DFT results

We ran r²SCAN on MoWAl (I4mm, #107) and found that its D_calc is 10.96 g/cc, its average nearest-neighbor distance is 2.684 Å, its unit cell dimension a is 3.241 Å, its lattice parameter c is 8.847 Å and its average nearest-neighbor distance at the 14-coordinate Mo site is 2.899 Å.
We ran r²SCAN on Cr2MoRh6Pt3 (C2/m, #12) and found that its D_calc is 13.74 g/cc, its average nearest-neighbor distance is 2.691 Å, its unit cell dimension a is 9.366 Å, its length of lattice vector b is 5.442 Å, its lattice parameter c is 6.650 Å and its angle between the a and c axes of the conventional cell is 90.49 degrees.
When Sc2SnN (Immm, #71) is calculated with r²SCAN, the D_calc is 4.640 g/cc, the average nearest-neighbor distance is 2.299 Å, the unit cell dimension a is 3.077 Å, the length of lattice vector b is 5.735 Å, the lattice parameter c is 9.028 Å and the average nearest-neighbor distance at the 2-coordinate Sn site is 2.868 Å.
We ran r²SCAN on MoFe2Al (Fm-3m, #225) (remark: not the ground state; doubtful) and found that its D_calc is 7.496 g/cc, its average nearest-neighbor distance is 2.565 Å, its unit cell dimension a is 5.924 Å and its average nearest-neighbor distance at the 8-coordinate Fe site is 2.565 Å.
We ran r²SCAN on Ti2Ru3PtAl2 (I-4m2) and found that its D_calc is 9.614 g/cc, its average nearest-neighbor distance is 2.612 Å, its unit cell dimension a is 4.277 Å, its lattice parameter c is 12.24 Å and its average nearest-neighbor distance at the 8-coordinate Pt site is 2.657 Å.
We ran r²SCAN on K3RbZnAs2 (R3m, #160) and found that its D_calc is 2.643 g/cc, its average nearest-neighbor distance is 2.923 Å, its unit cell dimension a is 5.829 Å, its lattice parameter c is 26.78 Å and its average nearest-neighbor distance at the 2-coordinate Zn site is 2.288 Å.
We ran GGA-PBEsol on La2SnTe (R-3m, #166) and found that its D_calc is 6.473 g/cc, its average nearest-neighbor distance is 3.212 Å, its unit cell dimension a is 4.563 Å, its lattice parameter c is 22.37 Å and its average nearest-neighbor distance at the 6-coordinate Sn site is 3.197 Å.
When TaIrCu2 (I4/mmm, #139) is calculated with r²SCAN, the D_calc is 15.07 g/cc, the average nearest-neighbor distance is 2.646 Å, the unit cell dimension a is 3.742 Å, the lattice parameter c is 7.872 Å and the average nearest-neighbor distance at the 12-coordinate Ir site is 2.692 Å.